Calculated properties

GAM gives neutral Pt on the Ta site (site 1 of 2) in PtTa [Pmma] (24-atom cell, Ta-rich) (remark: doubtful: it includes the strain energy of another functional's geometry) an energy of formation of 1.0 eV.

TM gives a neutral Te-site vacancy (site 3 of 5) in Hf3Se5Sn2Te5 [P1] (30-atom cell) an electronic DOS in a window of about ±0.4 eV centered on the Fermi energy of 0.250 states/eV per atom.

HSEsol predicts that a thin film exposing the (010) face of ordered Cd0.8Zn0.2S (about 10 Å thick ({110} on the underlying cubic axes), with O for the outermost S) has a calculated electronic band gap of 1.9 eV.

HSE predicts that the NiPd2 (110) surface [Immm] (10.8 Å film) has a work function φ of 4.7 eV.